According to r2SCAN+U+rVV10, VNiCsBr6 in C2, no. 5 has an avg. Bader charge (Cs) of 0.88 e, an avg. Bader charge (Ni) of 1.03 e, an avg. Bader charge (V) of 1.64 e and an avg. Bader charge (Br) of -0.59 e.
According to r²SCAN, YScNi2Ga2 in P-3m1 has a formation enthalpy of -0.66 eV per atom.
According to r²SCAN, Ga6In12Mg in R-3, no. 148 has a resistivity–mean free path product along the worst axis of 15.3 ×10⁻¹⁶ Ω m².
At the r²SCAN level, SnCoTiLi in F-43m, no. 216 shows a formation enthalpy of -0.38 eV per atom.
According to r²SCAN, ZnLaAsN in R3m, no. 160 has a magnitude of the Zn quadrupole coupling constant of 25.5 MHz, a highest-frequency Zn NQR line of 7.65 MHz, a principal EFG component V_zz at the As site of -21.5 ×10²¹ V/m², a η_Q(As) of 0.00, a magnitude of the As quadrupole coupling constant of 162 MHz and a highest-frequency As NQR line of 80.8 MHz.
At the r²SCAN level, Pt4Fe in I4/m, no. 87 shows an interband contribution to ε_2 at 0.5 eV of 89, an interband contribution to ε_2 at 0.75 eV of 59, an interband contribution to ε_2 at 1 eV of 55, an interband contribution to ε_2 at 1.25 eV of 62, an interband contribution to ε_2 at 1.5 eV of 52 and an interband contribution to ε_2 at 2 eV of 33.
At the r²SCAN level, Ir7Mn4Ge6 in Im-3m, no. 229 shows a reflectivity (450 nm) of 49 %, a reflectivity (550 nm) of 50 %, a reflectivity (633 nm) of 46 % and a reflectivity (650 nm) of 45 %.
According to r2SCAN+U, VAgP2O7 in P2_1/c, no. 14 has a principal EFG component V_zz at the Ag site of -7.81 ×10²¹ V/m², a η_Q(Ag) of 0.14, a principal EFG component V_zz at the V site of -8.35 ×10²¹ V/m², a η_Q(V) of 0.16, a magnitude of the V quadrupole coupling constant of 10.5 MHz and a highest-frequency V NQR line of 2.24 MHz.